Calculated properties

Crystal; Case; Method; Remark; Segregation energy at the most stable site, relative to the most stable site in bulk Ru (negative = bound) [eV]
Sn impurity at the hcp Ru (11-23)[1-100] symmetric tilt GB; solute coverage 1.21 atoms/nm²; RPBE; the same calculation in r2SCAN missed its lab check; -1.28